Computed values

r2SCAN gives iodine incorporated on the tellurium sublattice (site 2 of 6) in monoclinic CsSiTe3 (space group Cc, #9) (1 in 24) a substitution energy of 0.2 eV.

HSE06 gives Sn substituting for Si (site 4 of 4) in Si7C2Ge5 (space group C2) (1 in 21) a substitution energy of 0.6 eV.

vdW-DF-C09 gives cobalt incorporated on the copper sublattice in trigonal Cu2Al3 intermetallic (space group P-3m1, #164) (1 in 12) (remark: doubtful: it includes the strain energy of another functional's geometry) a substitution energy of -1.7 eV.

r2SCAN+rVV10 predicts that Cd substituting for Cu (site 1 of 2) in Ti2IrNiCu2Al2 (space group P-4m2) (1 in 8) has a substitution energy of 1.3 eV.